Simulation summary

DD-PBE0 on HSE06 geometries predicts that substitutional Be on the Si site neighboring substitutional vanadium on the Si site in 4H-SiC (4H polytype, charge -2, spin 1/2, on the hexagonal site of Si and the quasi-cubic site of Si, about Cs symmetry, nucleus: Si with 4 C at 1.85 to 1.89 Å, 3.15 Å from the atom with the most spin, mean of 2 alike) (remark: the isotropic part lacks core polarization) has a Si-29 contact hyperfine constant of -20.3 MHz and an anisotropic part b of the silicon-29 hyperfine interaction (where A∥ = a + 2b) of -1.29 MHz. PBEsol on HSE06 geometries predicts that Se on Si's site next to Te on Si's site in diamond cubic Si [Fd-3m] (charge +1, spin 1/2, about C3v symmetry, nucleus: Si with 3 Si at 2.33 to 2.34 Å and 1 Se at 2.41 Å, with the most spin, mean of 3 alike) (remark: probably depends on the cell's size; sensitive to the k-mesh; the isotropic part lacks core polarization) has a Si-29 contact hyperfine constant of -12.2 MHz and an anisotropic part b of the silicon-29 hyperfine interaction (where A∥ = a + 2b) of -8.16 MHz.